Simulation summary

| Formula | Symmetry | System | Method | Remark | Total spin magnetic moment of the cell [Bohr magnetons] | Largest on-site spin moment [Bohr magnetons] |
|---|---|---|---|---|---|---|
| PNF$_2$ | #36 | germanium substituting for nitrogen, 1 in 8 | r2SCAN+D3(BJ) | - | 1 | 0.341 |
| Sr$_4$IrO$_6$ | #167 | rhodium substituting for iridium, 1 in 4 | mTASK | - | 4 | 0.894 |
| Ag$_2$Ga$_2$SeTe$_3$ | #5 | antimony substituting for tellurium (site 2 of 2), 1 in 12 | optB86b-vdW | doubtful | 0.354 | 0.064 |
| Rb$_2$AsOF$_5$ | #107 | neutral rubidium vacancy, 36-atom cell | vdW-DF2 | - | 1 | 0.229 |
| Sr$_3$Sc$_4$O$_9$ | #146 | mercury substituting for scandium (site 2 of 4), 1 in 8 | DFT-PBEsol | - | 1 | 0.152 |
| β-InSe | P63/mmc | Re substituting for Se, 25% Re | DFT-PBEsol | doubtful | 0.000 | 0.000 |
| Al2O3 | Cm | neutral Al vacancy, 30-atom cell | DFT (LDA) | - | 3 | 1.003 |
| B$_3$P$_2$As | #156 | neutral arsenic vacancy, 24-atom cell | LAK | doubtful: the moment doesn't fit the electron count, so bands are partly filled on this k-mesh | 0.713 | 0.266 |